Within DFT-r2SCAN, Cu2V2Mo7S18 (space group C2/m) is found to have an average volume per atom of 18 Å³/atom.
AuSeO$_3$ (space group P$\bar{1}$) was studied in optB86b-vdW, where its net magnetic moment μ equals 0.0 μB/atom.
The (0001) surface of Cr9Si2O15(CH3)2(BO3) (space group P-3) was studied in r2SCAN+U+rVV10, where its valence band maximum below the vacuum level equals 7.1 eV.
Hf2S3 (space group C2/m) was studied in DFT-r2SCAN, where its formation energy equals -1.8 eV/atom.
Within a learned potential (on structures that it relaxed and DFT didn't), Lu2MgHfO6 (space group R-3) (ion: Cu, by: interstitial, directions: 1) is found to have a ML-potential diffusion barrier for interstitial copper along the most favourable path of 1.78 eV.
Within DFT-r2SCAN, the (101) facet of YPd (space group Pnma) is found to have a work function of 3.1 eV.
Within DFT-HSE06, arsenic pentafluoride (space group P6$_3$/mmc) is found to have a calculated min. direct gap of 7.27 eV.
Within DFT-r2SCAN, GaSbO$_3$ (space group R$\bar{3}$) is found to have an average volume per atom of 16 Å³/atom.
Tl$_2$Ag$_2$HfTe$_4$ (space group P4$_2$/mcm) was studied in r2SCAN+rVV10, where its density ρ equals 7.49 g cm⁻³ and its cohesive energy per atom equals 3.53 eV/atom.
The (20$\bar{1}$) facet of AlWO$_4$ (space group C2/m) was studied in r2SCAN+U, where its surface formation energy equals 1.0 J/m2.
GeSi$_8$C$_9$ (space group P3m1) (compare: mixture) was studied in DFT (LDA), where its LDA equilibrium volume equals 10.30 Å³/atom and its LDA formation energy equals -0.206 eV/atom.
BaSrSiO$_4$ (space group P3) was studied in DFT-HSE06, where its calculated min. direct gap equals 6.03 eV.
Within the study of adsorption in HSE06+D4 (starting from r2SCAN+rVV10's structures), the (001) surface of CuGaSiTe2Se2 (space group C2) (slab: large) is found to have an energy of adsorption of CO from the D4-corrected HSE06 hybrid functional of -0.83 eV.
Ca$_3$Mg$_{45}$N$_{32}$ (space group R3) was studied in r2SCANh, where its average volume per atom equals 13 Å³/atom.
Cu$_2$SiO$_3$ (space group Cmc2$_1$) was studied in DFT-r2SCAN, where its shear modulus G equals 27 GPa and its modulus of elasticity equals 65 GPa.
Within DFT-r2SCAN, La5Ni6MoN18 (space group Cm) is found to have a formation energy of -0.5 eV/atom.
Y$_3$Ni$_7$B$_2$ (space group Cmmm) was studied in DFT-r2SCAN, where its formation energy equals -0.4 eV/atom.
Ti2S3 (space group C2/m) was studied in DFT-r2SCAN, where its average volume per atom equals 17 Å³/atom.
Al2SnO4 (space group Ama2) was studied in DFT-HSE06, where its calculated min. direct gap equals 4.73 eV and its calculated E$_g$ (with SOC) equals 4.67 eV.
Within DFT-r2SCAN, the (10-10) surface of MgScTa2N4 (space group P-3m1) is found to have a work function of 3.4 eV.
Within DFT-PBEsol, La$_5$Se$_5$S$_2$ (space group C2/m) is found to have an average volume per atom of 28 Å³/atom.
Within DFT-r2SCAN, a neutral O vacancy in Y2Zn4ThO4S5 (space group P-4m2) is found to have a total magnetic moment difference (cell with one vacancy minus perfect cell) of 0.00 Bohr magnetons.
Ce$_{16}$Cu$_2$Zr$_3$O$_{40}$ (space group I4/m) was studied in DFT-r2SCAN, where its density ρ equals 6.94 g cm⁻³, its formation energy with respect to competing phases equals 50 meV/atom and its cohesive energy per atom equals 6.79 eV/atom.
Within DFT-HSE06, CaMo$_6$O$_{12}$ (space group I4/m) is found to have a largest local moment of 0.66 Bohr magnetons, a J$_s$ of 0.00 T and an energy advantage of parallel spin alignment over the best alternative arrangement of -4 meV per magnetic atom.